DFT results

Ta2NbAsO10 (Amm2), biaxially strained by +3% in the (001) plane, cell otherwise fixed by PBE (remark: doubtful) => E(ε) − E(0) 17.61 meV/atom
hexagonal BN, uniaxial ε_[1-100] = +2%, ε_⊥ = 0 by LDA => E(ε) − E(0) 9.418 meV/atom, uniaxial normal stress (compression negative) 17.57 GPa
B1 ZnO, under biaxial strain of +0.5% in the (001) plane by rigid-ion Morse (force field) => E(ε) − E(0) 0.488 meV/atom, mean in-plane normal stress in the tension-positive convention 1.705 GPa
AgCuAl2 (P-6m2), under biaxial strain of -1.5% in the (0001) plane by r²SCAN (remark: doubtful) => E(ε) − E(0) 5.254 meV/atom